We ran r²SCAN on Cd₃Zn₄S₆Se (R3m, #160) and found that its mean electron effective mass is 0.17 m_e. We ran LDA on KAlC2O6 (R-3) and found that its mean electron effective mass is 1.46 m_e.